First-principles data

AlBNP (P3m1) was studied in PW91, where its lowest optical phonon at the zone centre (negative if imaginary) equals 186.3 cm⁻¹.